Q: What does r²SCAN give for tetragonal La$_{2}$PbS$_{4}$ in I$\bar{4}$2d?
A: The density ρ is 5.95 g cm⁻³, the energy relative to the most stable decomposition products is 14 meV per atom and the E$_{coh}$ is 5.19 eV/atom.

Q: What does r2SCAN+rVV10 give for LaLuBiO2 in Imma?
A: The density ρ is 8.74 g cm⁻³, the energy relative to the most stable decomposition products is 21 meV per atom, the E$_{coh}$ is 6.35 eV/atom and the N(E$_{F}$) is 0.07 per eV per atom.

Task: estimate the r²SCAN result for hexagonal NbSe$_{2}$ (niobium diselenide) in P6$_{3}$/mmc.
Answer: density ρ 5.99 g cm⁻³, energy relative to the most stable decomposition products 24 meV per atom, E$_{coh}$ 4.81 eV/atom and N(E$_{F}$) 0.58 per eV per atom
Measurements on NbSe2 (hexagonal, P63/mmc) find a density of 6.3 g/cm³ (298 K).

Q: What does r2SCAN+rVV10 give for hexagonal Be$_{2}$Hf in P6/mmm?
A: The density ρ is 8.37 g cm⁻³, the energy relative to the most stable decomposition products is 6 meV per atom, the E$_{coh}$ is 5.01 eV/atom and the N(E$_{F}$) is 0.49 per eV per atom.
As measured, it has a density of 8.322 g/cm³ (X-ray density).

Q: What does r²SCAN give for trigonal Bi$_{2}$O$_{2}$Se (bismuth oxyselenide) in P$\bar{3}$?
A: The density ρ is 8.37 g cm⁻³, the energy relative to the most stable decomposition products is 40 meV per atom and the E$_{coh}$ is 3.56 eV/atom.

Task: estimate the r2SCAN+rVV10 result for rock-salt CsF in Fm-3m.
Answer: density ρ 4.79 g cm⁻³, energy relative to the most stable decomposition products -359 meV per atom and E$_{coh}$ 3.75 eV/atom
Experimentally, CsF (Fm-3m) has a density of 4.64 g/cm³ (single crystal) and a cohesive energy of 688 kJ/mol (atomization energy of the solid, per formula unit).

Task: estimate the r²SCAN result for cubic Sn$_{7}$Ir$_{3}$ in Im$\bar{3}$m.
Answer: density ρ 11.15 g cm⁻³, energy relative to the most stable decomposition products 23 meV per atom, E$_{coh}$ 4.67 eV/atom and N(E$_{F}$) 0.09 per eV per atom

Q: What does r2SCAN+D4 give for hexagonal GeI$_{2}$ (germanium diiodide) in P6$_{3}$/mmc?
A: The density ρ is 5.00 g cm⁻³ and the energy relative to the most stable decomposition products is 130 meV per atom.

Task: estimate the r²SCAN result for monoclinic BiSbO$_{4}$ (bismuth antimonate) in P2/c.
Answer: density ρ 8.04 g cm⁻³, energy relative to the most stable decomposition products 66 meV per atom and E$_{coh}$ 4.15 eV/atom

Q: What does r2SCAN+rVV10 give for rhombohedral ScAuS$_{2}$ in R$\bar{3}$m?
A: The density ρ is 5.68 g cm⁻³, the energy relative to the most stable decomposition products is 36 meV per atom and the E$_{coh}$ is 4.91 eV/atom.

Task: estimate the r²SCAN result for rhombohedral Li$_{6}$Sb in R$\bar{3}$m.
Answer: density ρ 2.10 g cm⁻³, energy relative to the most stable decomposition products 22 meV per atom, E$_{coh}$ 2.12 eV/atom and N(E$_{F}$) 0.21 per eV per atom

Task: estimate the r2SCAN+rVV10 result for trigonal YLiSe$_{2}$ in P3m1.
Answer: density ρ 4.22 g cm⁻³ and E$_{coh}$ 4.77 eV/atom